Calculated properties

At the RPBE on r2SCAN+rVV10 geometries level, a (001)-oriented SrRuO$_{3}$/P4mm-BaTiO$_{3}$/SrRuO$_{3}$ heterostructure with RuO$_{2}$-terminated electrodes under short-circuit boundary conditions (BaO-terminated film of 21 cation planes, cubic perovskite SrRuO$_{3}$ electrodes coherently strained to the film, sharp interfaces, monodomain) (remark: the same calculation in r2SCAN+rVV10 missed its lab check; sensitive to spin; a band edge is near the Fermi level in r2SCAN+rVV10, so carriers may spill into the film; includes any change in the interface's bonding) shows a change in electron barrier height on polarisation reversal (pointing away from the electrode minus towards it) of 0.79 eV.
According to RPBE on r2SCAN+rVV10 geometries, a shorted PbTiO$_{3}$-based FeCAP (P4mm phase, (001) orientation) with Pt(001) electrodes (17 cation planes thick, ending in TiO2, fcc Pt strained to fit the film, abrupt single-domain model, with Nb in place of all the outermost cations at its top interface, at the bottom electrode) (remark: the same calculation in r2SCAN+rVV10 missed its lab check; includes any change in the interface's bonding) has a change in electron barrier height on polarisation reversal (pointing away from the electrode minus towards it) of 0.34 eV.
According to PBEsol on r2SCAN+rVV10 geometries, a Pca21 ZrO$_{2}$(001) capacitor with VO$_{2}$-terminated SrVO$_{3}$(001) electrodes under short-circuit boundary conditions (8 cation planes thick, cubic perovskite SrVO3 strained to fit the film, abrupt single-domain model, polarization counted from cubic fluorite) (remark: the same calculation in r2SCAN+rVV10 missed its lab check; the electrode is strained by up to 6.3%; an electrode reconstructed; sensitive to spin; includes any change in the interface's bonding) has a change in electron barrier height on polarisation reversal (pointing away from the electrode minus towards it) of -1.07 eV.
At the TASK on r2SCAN+rVV10 geometries level, a shorted metal-ferroelectric-metal structure of Pca2_1 Hf$_{0.5}$Zr$_{0.5}$O$_{2}$(001) with Ti-terminated TiN(111) as top and bottom electrodes (8 cation planes thick, ordered alloy, rock-salt TiN strained to fit the film, abrupt single-domain model, polarization counted from cubic fluorite, with 1 O added for each outermost cation at its top interface, at the bottom electrode) (remark: the same calculation in r2SCAN+rVV10 missed its lab check; a band edge is near the Fermi level in r2SCAN+rVV10, so carriers may spill into the film; includes any change in the interface's bonding) shows a change in electron barrier height on polarisation reversal (pointing away from the electrode minus towards it) of 0.48 eV.
According to r2SCAN+rVV10, a short-circuited Pt(110)/wurtzite AlN(0001)/Pt(110) capacitor (single-domain film of 8 cation layers, abrupt interfaces, fcc-Pt coherently strained to the film) (remark: this method missed its lab check; an electrode reconstructed; includes any change in the interface's bonding) has a change in electron barrier height on polarisation reversal (pointing away from the electrode minus towards it) of 0.15 eV, a change in electron Schottky barrier height on polarization reversal, scaled to a thick film (P away from minus toward the electrode) of 0.15 eV and an effective electrode screening length (λ$_{eff}$) of 0.005 Å.
According to PBEsol on r2SCAN+rVV10 geometries, a shorted capacitor of polar (Pca21) Hf0.5Zr0.5O2 (001) between W(110) electrodes (8 cation planes thick, ordered alloy, bcc W strained to fit the film, abrupt single-domain model, polarization counted from cubic fluorite, with 1/2 H added for each outermost cation at its top interface, at the bottom electrode) (remark: the same calculation in r2SCAN+rVV10 missed its lab check; includes any change in the interface's bonding) has a change in electron barrier height on polarisation reversal (pointing away from the electrode minus towards it) of -0.26 eV.
At the RPBE on r2SCAN+rVV10 geometries level, (001)-oriented polar orthorhombic Hf$_{0.5}$Zr$_{0.5}$O$_{2}$ (space group Pca2_1) between short-circuited (110)-oriented vanadium electrodes (sharp-interface monodomain model, 8 cation planes, ordered alloy supercell, V (bcc, Im-3m) strained to the film's in-plane cell, cubic fluorite reference for P) (remark: the same calculation in r2SCAN+rVV10 missed its lab check; includes any change in the interface's bonding) shows a change in electron barrier height on polarisation reversal (pointing away from the electrode minus towards it) of 0.44 eV.
At the TASK on r2SCAN+rVV10 geometries level, a (001)-oriented SrRuO$_{3}$/P4mm-PbTiO$_{3}$/SrRuO$_{3}$ heterostructure with RuO$_{2}$-terminated electrodes under short-circuit boundary conditions (PbO-terminated film of 13 cation planes, cubic perovskite SrRuO$_{3}$ electrodes coherently strained to the film, sharp interfaces, monodomain) (remark: the same calculation in r2SCAN+rVV10 missed its lab check; a band edge is near the Fermi level in r2SCAN+rVV10, so carriers may spill into the film; includes any change in the interface's bonding) shows a change in electron barrier height on polarisation reversal (pointing away from the electrode minus towards it) of 1.20 eV.
According to PBEsol on r2SCAN+rVV10 geometries, a capacitor at V = 0 (film: wurtzite Al$_{0.67}$Sc$_{0.33}$N (0001), both electrodes: ZrN (111) with N termination) (ferroelectric: 8 cation layers, single domain, ordering: zigzag minority-cation chains, electrodes: rock-salt ZrN strained to the ferroelectric, interfaces: abrupt) (remark: the same calculation in r2SCAN+rVV10 missed its lab check; an electrode reconstructed; includes any change in the interface's bonding) has a change in electron barrier height on polarisation reversal (pointing away from the electrode minus towards it) of 0.70 eV.
According to r2SCAN+rVV10, a (001)-oriented SrRuO$_{3}$/P4mm-PbZr$_{0.5}$Ti$_{0.5}$O$_{3}$/SrRuO$_{3}$ heterostructure with SrO-terminated electrodes under short-circuit boundary conditions (17 cation planes thick, ending in (Zr,Ti)O2, ordered alloy, cubic perovskite SrRuO3 strained to fit the film, abrupt single-domain model) (remark: this method missed its lab check; sensitive to spin; a band edge is near the Fermi level in r2SCAN+rVV10, so carriers may spill into the film; includes any change in the interface's bonding) has a change in electron barrier height on polarisation reversal (pointing away from the electrode minus towards it) of 2.06 eV, a change in electron Schottky barrier height on polarization reversal, scaled to a thick film (P away from minus toward the electrode) of 2.72 eV and an effective electrode screening length (λ$_{eff}$) of 0.143 Å.
According to RPBE on r2SCAN+rVV10 geometries, (001)-oriented polar orthorhombic ZrO$_{2}$ (space group Pca2_1) between short-circuited (0001)-oriented ruthenium electrodes (8 cation monolayers, misfit taken up by straining the hcp Ru, atomically abrupt interfaces, no domain walls, polarization referred to the cubic fluorite structure) (remark: the same calculation in r2SCAN+rVV10 missed its lab check; the electrode is strained by up to 5.5%; includes any change in the interface's bonding) has a change in electron barrier height on polarisation reversal (pointing away from the electrode minus towards it) of -0.18 eV.
According to LDA on r2SCAN+rVV10 geometries, a shorted capacitor of tetragonal (P4mm) KNbO3 (001) between VN(001) electrodes (17 cation planes thick, ending in NbO2, rock-salt VN strained to fit the film, abrupt single-domain model) (remark: the same calculation in r2SCAN+rVV10 missed its lab check; sensitive to the k-mesh; carriers spilled into the film in r2SCAN+rVV10, so barriers and fields reflect a pinned band edge, not the interface; includes any change in the interface's bonding) has a change in electron barrier height on polarisation reversal (pointing away from the electrode minus towards it) of 0.03 eV.